{"formula": "HfPd₂Ag(1 1 0) surface", "sg": "P4/mmm", "case": "9.6 Å slab", "xc": "DFT (LDA)", "remark": "doubtful: it includes the strain energy of another functional's geometry", "surface energy [J/m²]": 1.8}
{"formula": "SrSn₂Se₃", "case": "(010) thin film, film thickness ~11 Å, plane indexed on the ordered lattice, Te replacing the outermost Se atoms", "xc": "HSE12", "ionization potential [eV]": 4.9}
{"formula": "CaPdAg", "sg": "Imma", "xc": "DFT (PBEsol)", "density of states within about 0.4 eV of the Fermi level [states/eV per atom]": 0.349, "shear modulus (Hill average) [GPa]": 37.26, "Young's modulus (Hill average) [GPa]": 97.97, "Poisson's ratio (Hill average)": 0.315, "longitudinal speed of sound in a polycrystal [km/s]": 4.376, "transverse speed of sound in a polycrystal [km/s]": 2.275}
{"formula": "CaZnGa₃(1 0 0) surface", "sg": "I-4m2", "case": "6.2 Å slab", "xc": "hybrid DFT (HSE06)", "work function [eV]": 4.0}